Calculated properties

According to r2SCAN on r2SCAN+rVV10 geometries, a surface O atom (bonded to 4 Hf; 2.2 Å below the surface's top heavy atom) of bare amorphous HfO2 (remark: one small patch, and a learned potential made the glass) has a Bader charge on O in the ground state of -1.36 e and an O Bader charge (core-hole state, incl. hole charge) of -0.83 e.

According to r2SCAN on r2SCAN+rVV10 geometries, an O atom (bonded to P, and to Si of the surface) of intact adsorbed BuPO3H2 on dehydrated a-SiO₂ (strained, exposed Si sites, 1.4 free OH nm⁻²) (adsorption density 0.69 nm⁻²) (remark: one small patch, and a learned potential made the glass; the surface is metastable, as it has a lower form; at best metastable, as a reacted form is lower) has a Bader charge on O in the ground state of -1.56 e, an O Bader charge (core-hole state, incl. hole charge) of -0.88 e and a Bader electrons gained by the adsorbate upon core-hole creation (overestimates the charge transfer) of 0.15.

At the DFT-r2SCAN level, a zirconium-for-indium substitution complexed with a missing indium atom in bixbyite In₂O₃ in Ia3̄, No. 206 (net charge -2, on 6-fold In (In–O distance 2.18 Å) and 6-fold In (In–O distances 2.13 to 2.23 Å) sites) shows an atoms-in-molecules (AIM) charge of one oxygen atom 3.2 Å from the defect's center of -1.33 e, an atoms-in-molecules (AIM) charge of one oxygen atom 3.7 Å from the defect's center of -1.33 e, a mean QTAIM charge q(O) of 2 atoms 3.9 Å from the centre of the defect of -1.25 e, a mean QTAIM charge q(In) of 2 atoms 4.4 Å from the centre of the defect of 1.93 e and an atoms-in-molecules (AIM) charge of one indium atom 4.9 Å from the defect's center of 1.93 e.

At the r2SCAN on r2SCAN+rVV10 geometries level, an O atom (bonded to C) of intact adsorbed CO on bare (111)-oriented iridium surface (adsorption density 0.98 nm⁻²) shows a Bader charge on O in the ground state of -1.12 e, an O Bader charge (core-hole state, incl. hole charge) of -0.70 e and a Bader electrons gained by the adsorbate upon core-hole creation (overestimates the charge transfer) of 0.87.